First-principles data

Formula & Symmetry & System & Functional & Remark & Result \\
\hline
In$_{2}$Ga$_{3}$P$_{2}$As$_{3}$ & Imm2, no. 44 & +2% biaxial strain in (001), no Poisson relaxation & PET-MAD-S 1.6 (machine-learned potential) & - & energy relative to the unstrained cell 8.283 meV/atom; mean in-plane stress, positive in tension 2.644 GPa \\
CrAsS$_{4}$ & C2/m, no. 12 & - & r2SCAN+rVV10 & - & lowest optical phonon at the zone centre (negative if imaginary) 124.8 cm⁻¹ \\
BaCdAgGe$_{2}$ & I-4m2, no. 119 & - & hybrid DFT (HSE06) & doubtful: it includes the strain energy of another functional's geometry & formation energy -0.39 eV per atom \\
CdPt$_{5}$P & P4/mmm, no. 123 & - & vdW-DF-C09 & - & density of states within about 0.2 eV of the Fermi level 0.447 states/eV per atom \\